Computed values

According to r2SCAN+rVV10, IrRuO$_4$ (110) (No. 109) (8.9 Å thick film) has a work function φ of 5.94 eV.